Calculated properties

amorphous Ga-Zn-O with Ga:Zn = 1:2, Zn atom (bonded to 4 O; 3.58 Å from the defect) at an O vacancy (charge +2; the missing O was bonded to 2 Ga and 1 Zn; nearest metals Zn at 2.8 Å, Ga at 2.9 Å, Ga at 3.0 Å, Zn at 3.0 Å and Ga at 3.3 Å)
functional: LAK on r2SCAN geometries
remark: such values missed their lab check; a learned potential made the glass; includes a lasting rearrangement of the glass
zinc-67 quadrupolar coupling C_Q: 30.2 MHz